First-principles data

| compound | symmetry | theory | remark | result | measured |
|---|---|---|---|---|---|
| ordered K0.5Na0.5Cl | P4/mmm, tetragonal | r²SCAN+rVV10 | - | volume per atom 26.6 Å³ per atom | - |
| KAsP2S6 | P21, monoclinic | r²SCAN+rVV10 | - | hydrostatic piezoelectric charge coefficient 11.8 pC/N; algebraically smallest principal piezoelectric strain constant under a polar-axis field -6.5 pC/N; max. piezoelectric shear coefficient d_shear 33.0 pC/N; largest squared coupling factor of the thickness-shear mode 2.9 % | - |
| (HF)3(NF3) | R3, rhombohedral | BSE on r²SCAN | - | X-ray linear dichroism (XLD) at the nitrogen K edge 15.602 Mb; Bethe-Salpeter exciton binding energy Eb of the first N 1s absorption peak 9.9 eV | - |
| LiAlSi | P4/nmm, tetragonal | DFT-PBE | - | density 1.93 g cm⁻³; E_hull (compound itself excluded from the hull) 74 meV atom⁻¹; E_coh per atom 3.35 eV/atom; DOS at the Fermi level 0.17 per eV per atom | - |
| TlPbTeI | Ama2, orthorhombic | r²SCAN+rVV10 | - | volume per atom 36.2 Å³ per atom | - |
| Rb2KBi | P63/mmc, hexagonal | r²SCAN+rVV10 | - | density 3.64 g cm⁻³; E_hull (compound itself excluded from the hull) 1 meV atom⁻¹; E_coh per atom 1.78 eV/atom | - |
| LiBeSb | P63mc, hexagonal | DFT-r2SCAN | - | static relative permittivity 16.9 | - |
| KCuSe | P63/mmc, hexagonal | r²SCAN+rVV10 with independent particles and HSE06's gap, at long wavelengths | - | Δn(ω→0) in the IPA 0.533; static refractive index in the independent-particle approximation 2.40 | - |
| Rb2HgF4 | I4/mmm | DFT-r2SCAN | - | computed band-gap energy 2.41 eV | - |
| SrBi2O6 | P-31m, trigonal | DFT-HSE06 | - | net spin moment 0.00 μB per atom | - |
| GaZr2GeTe2 | P-4m2 | DFT-r2SCAN | - | density 7.36 g cm⁻³; E_hull (compound itself excluded from the hull) 26 meV atom⁻¹; E_coh per atom 4.62 eV/atom; DOS at the Fermi level 0.20 per eV per atom | - |
| ordered TlI0.75Br0.25 | Pm-3m, cubic | the Wannier-Mott model (on r²SCAN's masses and permittivity) | - | Wannier-Mott exciton radius 19.1 Å; Wannier–Mott exciton Rydberg energy Ry* 0.067 eV | - |
| Tl4Ba3S5 | P-3m1, trigonal | r²SCAN+rVV10 | - | computed band-gap energy 1.20 eV | - |
| lithium hexafluoroarsenate(V) (LiAsF6) | Fm-3m, cubic | r²SCAN+rVV10 | - | density 3.15 g cm⁻³; E_hull (compound itself excluded from the hull) 27 meV atom⁻¹; E_coh per atom 3.85 eV/atom | - |
| paraelectric antimony sulfide iodide | - | r²SCAN+D4 | - | computed lowest direct bandgap 2.02 eV | smallest direct gap = 1.88 eV (paraelectric, along c, 298 K, E parallel to c, absorption edge) |
| YBi2O3Cl3 | P21/m, monoclinic | r²SCAN+D4 | - | frequency of the softest optical mode at the Brillouin-zone center 59 1/cm; ω_max(Γ) with LO–TO splitting 565 1/cm; lowest principal value of static εr 9.83 | - |
| HgBi2Po2Te2 | R-3m, rhombohedral | optB88-vdW | - | density 8.87 g cm⁻³; DOS at the Fermi level 0.07 per eV per atom | - |
| Mn3Sb2 | P42/nmc | DFT-r2SCAN | - | volume per atom 25.5 Å³ per atom | - |
| GaAlO3 | R32, rhombohedral | DFT-HSE06 | - | net spin moment 0.00 μB per atom | - |
| SbAsO3 | R3m, rhombohedral | DFT-HSE06 | - | computed lowest direct bandgap 4.45 eV; density 3.70 g cm⁻³ | - |
| Ni3In2Sb | P-6m2, hexagonal | DFT-r2SCAN | - | volume per atom 17.1 Å³ per atom | - |
| titanium(III) oxyfluoride (TiOF) | Pmmn, orthorhombic | r²SCAN, from the optical spectrum | - | Drude plasma frequency 3.77 eV | - |
| scandium oxide hydroxide (ScO(OH)) | P63mc, hexagonal | r²SCAN+rVV10 | - | volume per atom 10.4 Å³ per atom | - |
| Yb3AlN | Pm-3m, cubic | DFT-r2SCAN | the magnetic order is undecided | net spin moment 0.00 μB per atom | - |